Calculated properties

N2H4* → 2 NH2* on F-precovered Ir(111) (7.8 F/nm²), 1.03 nm² cell by rev-vdW-DF2 → breaking N–N bond length in the transition state 2.45 Å, abs(ν_imag) at the TS, rigid slab 127 cm^-1, net QTAIM charge on the adsorbate in the transition state 0.14 e, ZPE difference between transition state and initial state -0.18 eV
reaction N2H4* → 2 NH2* on Ru(0001) precovered with 1.3 chd per nm², 1.59 nm² cell, chd: 1,3-cyclohexadiene by rev-vdW-DF2 (remark: the search may have missed a lower arrangement of the layer) → breaking N–N bond length in the transition state 1.85 Å, abs(ν_imag) at the TS, rigid slab 424 cm^-1, net QTAIM charge on the adsorbate in the transition state -0.11 e, ZPE difference between transition state and initial state -0.10 eV